Computed values

At the r²SCAN level, a neutral Zn vacancy (V_Zn) (next to 3 S and 1 Se) in rhombohedral ordered ZnS0.4Se0.2Te0.4 [R3m] (calculated in a cell of 40 atoms) shows a calculated largest E_g near the Fermi energy of 1.631 eV and a calculated electronic gap between occupied and empty levels of 0.000 eV.
At the r²SCAN level, B substituting for Zn (site 2 of 4) in Zn4S3Se [Pmc21] (1 in 16) (remark: doubtful: the moment doesn't fit the electron count, so bands are partly filled on this k-mesh) shows a calculated largest E_g near the Fermi energy of 1.614 eV and a calculated electronic gap between occupied and empty levels of 0.000 eV.